Sc7Sn3N2 (I4/mmm)
functional: DFT (r2SCAN)
density ρ: 5.02 g/cm^3
ΔE vs. competing phases: 15 meV atom⁻¹
E_coh: 5.16 eV per atom
DOS(E_F): 0.52 per eV per atom